{"compound": "MnCoB2", "space_group": "Pmn21", "system": "-1.2% uniaxial strain along [001]", "method": "DFT-PBE", "D(E) averaged from about 0.2 eV below to about 0.2 eV above E_F [states/eV per atom]": 0.509, "spin polarization P close to the Fermi level [%]": -45.18, "maximum atom-resolved spin moment [μB]": 1.754, "E_strain [meV per atom]": 1.479, "longitudinal stress in uniaxial tension (+) or compression (−) [GPa]": -4.764}
{"compound": "Nb2Mo2SSe7", "space_group": "P3m1", "method": "DFT-PBE", "D(E) averaged from about 0.4 eV below to about 0.4 eV above E_F [states/eV per atom]": 0.388}
{"compound": "Cs4GaTaCl12", "space_group": "R-3m", "method": "DFT-PBEsol", "remark": "doubtful", "average electron effective mass [m0]": 2.67}
{"compound": "SnMoSe4", "space_group": "P-3m1", "method": "rev-vdW-DF2", "D(E) averaged from about 0.4 eV below to about 0.4 eV above E_F [states/eV per atom]": 0.303}
{"compound": "orthorhombic FeS2", "system": "+1.6% axial strain in the [001] direction", "method": "PBE0", "computed E_g (direct) [eV]": 3.450}
{"compound": "TiPdZn2", "space_group": "Fm-3m", "system": "+2.4% uniaxial strain along [110]", "method": "DFT-PBEsol", "cell volume per atom [Å³ per atom]": 14.2}
{"compound": "HfNbTi2O8", "space_group": "Pmmm", "system": "under 16 GPa", "method": "rev-vdW-DF2", "cell volume per atom [Å³ per atom]": 10.7}
{"compound": "BaAl2HfO6", "space_group": "R32", "method": "DFT-r2SCAN", "computed electronic band gap [eV]": 3.75}
{"compound": "InGaAlP3", "space_group": "P3m1", "system": "-2% biaxial strain parallel to (0001)", "method": "GFN1-xTB (tight binding)", "E_strain [meV per atom]": 8.585, "average in-plane stress (σ_xx + σ_yy)/2 (tensile > 0) [GPa]": -3.030}
{"compound": "Rb4SeS4", "space_group": "P-43m", "system": "[110], [001] shear strain component = +4.5%", "method": "revTPSS", "computed electronic band gap [eV]": 1.48}
{"compound": "CdCl2-type CoCl2", "space_group": "R-3m", "system": "-0.75% biaxial strain parallel to (0001)", "method": "rev-vdW-DF2", "unit-cell edge length a [Å]": 3.451, "c [Å]": 17.22, "crystallographic density D_x [g/cc]": 3.641, "average nearest-neighbor distance ⟨d_NN⟩ [Å]": 2.409, "minimum first-shell distance around Cl [Å]": 2.409, "distance from Cl to its farthest first-shell neighbor [Å]": 2.409, "observed": "unstrained CoCl2 (CdCl2 type, R-3m): a = 3.544 Å; unstrained CoCl2 (hexagonal, R-3m): density 3.356 g/cm³ (298 K)"}
{"compound": "HfSSe", "space_group": "P3m1", "method": "GW (G₀W₀@PBEsol)", "computed electronic band gap [eV]": 1.28}